{"compound": "BaSr2Fe3O9", "space_group": "P-3m1", "method": "PBEsol", "formation energy [eV/atom]": -2.07}
{"compound": "theta-Al2Cu", "space_group": "I4/mcm", "method": "r²SCAN", "density of states within about 0.4 eV of the Fermi level [states/eV per atom]": 0.329}